Computed values

tetragonal LaAg₁₂ (space group I4/mmm, #139) by r²SCAN -> elastic constant (C11) 147 GPa, elastic constant (C12) 57.8 GPa, elastic constant (C13) 69.1 GPa, elastic constant (C33) 135 GPa, elastic constant (C44) 23.0 GPa, elastic constant (C66) 14.9 GPa
triclinic C₃₂H₃₆N₂ (space group P1̄, #2) by r2SCAN+rVV10 -> elastic constant (C45) 1.6 GPa, elastic constant (C46) 0.7 GPa, elastic constant (C56) 1.4 GPa
monoclinic BaAg₂ZrF₈ (space group P2/m, #10) by r²SCAN -> elastic constant (C46) -3.5 GPa
monoclinic AgAsOSe (space group P2₁, #4) by r²SCAN -> elastic constant (C46) 4.3 GPa
orthorhombic ZrCrSi (space group Pnma, #62) by r²SCAN -> elastic constant (C11) 256 GPa, elastic constant (C12) 95.1 GPa, elastic constant (C13) 52.2 GPa, elastic constant (C22) 163 GPa, elastic constant (C23) 85.7 GPa, elastic constant (C33) 257 GPa
rhombohedral BiNi₂ScO₆ (space group R3, #146) by r2SCAN+U -> elastic constant (C11) 285 GPa, elastic constant (C12) 135 GPa, elastic constant (C13) 119 GPa, elastic constant (C33) 237 GPa, elastic constant (C44) 87.9 GPa, elastic constant (C14) -4.6 GPa
Y4SiCBi (space group Cmcm) by r²SCAN -> elastic constant (C44) 25.1 GPa, elastic constant (C55) 69.5 GPa, elastic constant (C66) 28.3 GPa
orthorhombic Cs₂PbO₃ (space group Cmcm, #63) by r²SCAN -> elastic constant (C11) 72.2 GPa, elastic constant (C12) 28.4 GPa, elastic constant (C13) 15.4 GPa, elastic constant (C22) 66.2 GPa, elastic constant (C23) 28.8 GPa, elastic constant (C33) 97.2 GPa
tetragonal CoIr₂Pt (space group P4mm, #99) by r²SCAN -> elastic constant (C11) 572 GPa, elastic constant (C12) 128 GPa, elastic constant (C13) 198 GPa, elastic constant (C33) 379 GPa, elastic constant (C44) 166 GPa, elastic constant (C66) 107 GPa
monoclinic MnPdRhSe₄ (space group Cm, #8) by r²SCAN -> elastic constant (C46) 2.0 GPa
Y5ScN6 (space group C2/m) by r²SCAN -> elastic constant (C11) 352 GPa, elastic constant (C12) 87.9 GPa, elastic constant (C13) 83.6 GPa, elastic constant (C22) 351 GPa, elastic constant (C23) 84.0 GPa, elastic constant (C33) 355 GPa
triclinic C₂H₄N₂O₄ (space group P1̄, #2) by r2SCAN+rVV10 -> elastic constant (C11) 25.2 GPa, elastic constant (C12) 18.5 GPa, elastic constant (C13) 5.1 GPa, elastic constant (C22) 32.0 GPa, elastic constant (C23) 4.3 GPa, elastic constant (C33) 42.0 GPa
monoclinic ZrNb₃Mn₈ (space group Cm, #8) by r²SCAN -> elastic constant (C11) 218 GPa, elastic constant (C12) 24.5 GPa, elastic constant (C13) 58.1 GPa, elastic constant (C22) 233 GPa, elastic constant (C23) 27.8 GPa, elastic constant (C33) 213 GPa
orthorhombic MgMnHfS₄ (space group Imma, #74) by r²SCAN -> elastic constant (C11) 103 GPa, elastic constant (C12) 38.5 GPa, elastic constant (C13) 61.7 GPa, elastic constant (C22) 137 GPa, elastic constant (C23) 58.4 GPa, elastic constant (C33) 89.2 GPa
tetragonal ZrPt₆Cu (space group P4/mmm, #123) by r²SCAN -> elastic constant (C11) 324 GPa, elastic constant (C12) 194 GPa, elastic constant (C13) 200 GPa, elastic constant (C33) 320 GPa, elastic constant (C44) 109 GPa, elastic constant (C66) 91.5 GPa
monoclinic Zr₅TiN₆ (space group C2/m, #12) by r²SCAN -> elastic constant (C46) 39.2 GPa
monoclinic Ba₂CaSn₂Sb₄ (space group C2/m, #12) by r2SCAN+rVV10 -> elastic constant (C11) 50.8 GPa, elastic constant (C12) 15.9 GPa, elastic constant (C13) 16.4 GPa, elastic constant (C22) 63.6 GPa, elastic constant (C23) 31.9 GPa, elastic constant (C33) 34.0 GPa
C20H24N2 (space group P-1) by r2SCAN+rVV10 -> elastic constant (C44) 7.2 GPa, elastic constant (C55) 3.9 GPa, elastic constant (C66) 2.8 GPa, elastic constant (C14) -1.8 GPa, elastic constant (C15) 0.1 GPa, elastic constant (C16) 0.7 GPa
SrZrTeO6 (space group P312) by r²SCAN -> elastic constant (C11) 219 GPa, elastic constant (C12) 113 GPa, elastic constant (C13) 51.9 GPa, elastic constant (C33) 94.7 GPa, elastic constant (C44) 38.9 GPa, elastic constant (C15) -13.3 GPa
orthorhombic SbTe₂ (space group Cmce, #64) by r2SCAN+rVV10 -> elastic constant (C11) 79.5 GPa, elastic constant (C12) 32.6 GPa, elastic constant (C13) 53.0 GPa, elastic constant (C22) 52.9 GPa, elastic constant (C23) 23.9 GPa, elastic constant (C33) 56.2 GPa
monoclinic BaTeF (space group C2/m, #12) by r2SCAN+rVV10 -> elastic constant (C44) 24.9 GPa, elastic constant (C55) 26.1 GPa, elastic constant (C66) 20.6 GPa, elastic constant (C15) 5.2 GPa, elastic constant (C25) -1.3 GPa, elastic constant (C35) 4.7 GPa
trigonal La₆MnSn₂S₁₄ (space group P3, #143) by r²SCAN -> elastic constant (C15) 1.3 GPa
monoclinic Cs₂N₂F (space group C2/m, #12) by r2SCAN+rVV10 -> elastic constant (C46) 7.7 GPa
ZnGa3Al2 (space group P-1) by r²SCAN -> elastic constant (C45) 0.9 GPa, elastic constant (C46) 0.3 GPa, elastic constant (C56) 7.7 GPa
monoclinic AlTeS₃ (space group P2₁/c, #14) by r2SCAN+rVV10 -> elastic constant (C44) 15.7 GPa, elastic constant (C55) 14.8 GPa, elastic constant (C66) 10.5 GPa, elastic constant (C15) -2.0 GPa, elastic constant (C25) 8.5 GPa, elastic constant (C35) -6.0 GPa
trigonal InSiSe₃ (space group P3̄1m, #162) by r2SCAN+rVV10 -> elastic constant (C11) 109 GPa, elastic constant (C12) 33.9 GPa, elastic constant (C13) 9.1 GPa, elastic constant (C33) 32.3 GPa, elastic constant (C44) 7.6 GPa, elastic constant (C15) 2.0 GPa
IrP2 (space group P21/c) by r²SCAN -> elastic constant (C11) 401 GPa, elastic constant (C12) 87.5 GPa, elastic constant (C13) 100 GPa, elastic constant (C22) 504 GPa, elastic constant (C23) 86.1 GPa, elastic constant (C33) 434 GPa
CsCl-type uranium monoarsenide by r²SCAN -> elastic constant (C11) 191 GPa, elastic constant (C12) 59.2 GPa, elastic constant (C44) 26.6 GPa
monoclinic Ba₂VF₆ (space group P2₁/c, #14) by r2SCAN+U -> elastic constant (C46) 2.5 GPa
orthorhombic YbPtGe (space group Pnma, #62) by r²SCAN -> elastic constant (C44) 61.8 GPa, elastic constant (C55) 39.3 GPa, elastic constant (C66) 37.0 GPa
Hf3NbC2As2 (space group P3m1) by r²SCAN -> elastic constant (C11) 303 GPa, elastic constant (C12) 108 GPa, elastic constant (C13) 136 GPa, elastic constant (C33) 350 GPa, elastic constant (C44) 165 GPa, elastic constant (C14) -1.6 GPa
Cr2CoP3 (space group Pm) by r²SCAN -> elastic constant (C11) 293 GPa, elastic constant (C12) 44.3 GPa, elastic constant (C13) 81.9 GPa, elastic constant (C22) 174 GPa, elastic constant (C23) 78.3 GPa, elastic constant (C33) 307 GPa